DFT results

Calculations on a neutral Nb-on-Ta antisite defect in TaNbC2 (P-6m2) (32-atom cell, from the pure elements) with PET-MAD-S 1.6 (machine-learned potential) yield an E_f of 0.14 eV.